Q: What does r2SCAN+rVV10 give for CCrNZr (R3m) (-1.5% biaxial (0001) strain at constant perpendicular cell length) (remark: not the ground state; doubtful)?
A: The strain energy is 9.987 meV per atom and the average in-plane stress (tensile positive) is -9.683 GPa.

Task: estimate the PBEsol result for half-Heusler ErNiSb (F-43m) (-2.25% biaxial strain in the (001) plane, other dimensions held) (remark: doubtful).
Answer: DOS within ~0.2 eV of E_F 2.558 states/eV per atom and strain energy 15.79 meV per atom

Q: What does PBEsol give for Al2PtTi (Pmn2_1)?
A: The DOS within ~0.2 eV of E_F is 0.672 states/eV per atom.

Task: estimate the PBEsol result for Nb3Se4 (P6_3/m).
Answer: bulk modulus 85 GPa